{"formula": "c-Si", "case": "substitutional Cu (Cu_{Si}), charge -2, spin 1/2, about Cs symmetry, nucleus: Si with 4 Si at 2.34 to 2.36 Å, 5.81 Å from the atom with the most spin", "xc": "DD-PBE0 on HSE06 geometries", "atomic spin population (Voronoi partitioning) [electrons]": 0.014}